HSE06 run on MoSn2O6 in Cmmm (remark: without LO-TO splitting) finished: top zone-centre optical mode = 777 cm-1
r2SCAN run on sodium tetracyanoborate in Fd-3m (remark: without LO-TO splitting) finished: top zone-centre optical mode = 2324 cm-1
r2SCAN+U run on lanthanum chromium borate in R32 (remark: without LO-TO splitting) finished: top zone-centre optical mode = 1343 cm-1
HSE06 run on Ga2Si2O7 in P-1 (remark: without LO-TO splitting) finished: top zone-centre optical mode = 1159 cm-1